First-principles data

Crystal, System, Theory, Remark, Backward pull on the Si(OH)2 unit 183.05 fs into the trajectory [eV/Å], Backward pull on the Si(OH)2 unit 254.7 fs into the trajectory [eV/Å], Backward pull on the Si(OH)2 unit 310.47 fs into the trajectory [eV/Å]
α-quartz SiO2(0001) with 9.7 geminal silanols per nm², "recoil ejection of Si(OH)2 from the surface, kick along the outward normal to the group Si(OH)2 as a whole, which has 2 Si-O bonds to the surface and whose Si lies 1.00 Å below the highest atom, 1.44 nm² cell at 0 K, one trajectory after a recoil of 17.04 eV", r2SCAN molecular dynamics, "may be off, as the trajectory didn't conserve energy well", 0.90, -2.05, -1.96